Simulation summary

- NaW2O5(AsO4) in P212121: DFT-r2SCAN bulk elastic modulus 49 GPa